Calculations on NiFe (R-3m) with MS-B86bl (remark: doubtful: it includes the strain energy of another functional's geometry) yield a ΔE (vs. P42/mmc phase) of 87.86 meV/atom.